Simulation summary

Pd2Pt2Co3Mn [Pmmm] was studied in DFT (LDA) (remark: doubtful: it includes the strain energy of another functional's geometry), where its heat of formation equals 0.02 eV per atom.
Within MACE-MPA-0 (machine-learned potential), ordered Ge0.4Si0.6O2 [C2] is found to have a heat of formation of -2.47 eV per atom.
TaHfN2 [P-6m2] was studied in SevenNet-l3i5 (machine-learned potential), where its heat of formation equals -1.46 eV per atom.
Within DFT (r2SCAN), TiSi2O6 [C2] (remark: doubtful: it includes the strain energy of another functional's geometry) is found to have a heat of formation of -3.09 eV per atom.